orthorhombic ordered CdSe₀.₂₅S₀.₇₅ (Amm2, no. 38); PET-OMAD-S (machine-learned potential); B_0 58 GPa